According to r²SCAN, Cu₃FeS₄ [I-42m] has a Fe magnetic moment of 3.27 μ_B. According to r2SCAN+U, Cu₂GaF₆ [Pnnm] has a Cu magnetic moment of 0.43 μ_B. According to r2SCAN+rVV10, PbIn₂NpCl₈ [P2/m] has a Np magnetic moment of 2.88 μ_B. At the r²SCAN level, CrCoAs₂ [Pmn2₁] shows a Cr magnetic moment of 2.59 μ_B and a Co magnetic moment of 0.99 μ_B. At the r²SCAN level, V₅CrMn₆ [Immm] shows a Cr magnetic moment of -3.00 μ_B. At the r²SCAN level, Cs2NiFe(CN)6 [Fm-3m] shows a Ni magnetic moment of 1.69 μ_B and a N magnetic moment of 0.03 μ_B. According to r²SCAN, NbFeB [Pnma] has a Nb magnetic moment of -0.06 μ_B, a Fe magnetic moment of 2.06 μ_B and a B magnetic moment of -0.05 μ_B. According to r²SCAN, Ti₃SnO [Pm-3m] has a Ti magnetic moment of 0.64 μ_B and an O magnetic moment of 0.06 μ_B.